Calculations on TaCl₄(CF3COCHCOCF3) + e⁻ → TaCl₄ + [CF3COCHCOCF3]⁺ (rearranged) + 2 e⁻, gas phase (hfac: hexafluoroacetylacetonato) with PBE0-D3(BJ)//ωB97X-D3(BJ) (remark: not checked against measurements) yield a thermochemical threshold energy at 0 K of 14.20 eV.
Calculations on a C atom (bonded to 3 F and C; one of 2 alike) of intact adsorbed hexafluoroacetylacetone (enol) on Ru(0001), with a quarter layer of O in hcp hollows (2×2) (coverage 0.99 per nm²) with RPBE ΔSCF on r2SCAN+rVV10 geometries (remark: not checked against measurements) yield a core-level C 1s binding-energy shift (relative to C bonded to 3 F and C in gaseous Hhfac, a mean over 2 such atoms, after adding the adsorbate-free surface's work function) of -2.48 eV.
Calculations on initially bare β-Si3N4(10-10), after adsorbing 13.6 H per nm² (1.32 nm² cell) with r2SCAN+rVV10 (remark: a rebuilt layer, which a real surface needn't reach) yield a number of broken back bonds in the cell of 6.
Calculations on hexagonal ZnO (P63mc) with Mo substituting for 6.25% of the Zn atoms (2.6×10²¹ cm⁻³) (periodic array of neutral dopants, undoped r2SCAN lattice, site symmetry m, no SOC) with HSE06 on r2SCAN geometries (remark: not checked against measurements; another form is close in energy, and other methods may prefer it; unreliable, as the coarse k-mesh may polarize the carriers falsely) yield a spin splitting of the valence band edge (minority minus majority) of 0.026 eV.